First-principles data

| crystal | case | method | remark | lower limit of log10 of the uptake rate on TiC(100) over that on HfO2 (350 °C) | upper limit of log10 of the uptake rate on TiC(100) over that on HfO2 (350 °C) |
|---|---|---|---|---|---|
| bare TiC(100) vs. a-HfO2, σ(OH) = 6.7 nm⁻² | initial uptake of tetrakis(dimethylamido)hafnium with no inhibitor, at 10 Pa precursor | transition-state theory on r2SCAN+rVV10 (no better than guessing on published processes) | this method missed its lab check on sticking probabilities; first steps on ideal surfaces, not a film's selectivity; one patch of a glass that a learned potential made; the limits are for a further step that takes 1 s or no time; this approach missed its lab check on selectivity; uptake on TiC(100) may be too high | -5.9 | 0.0 |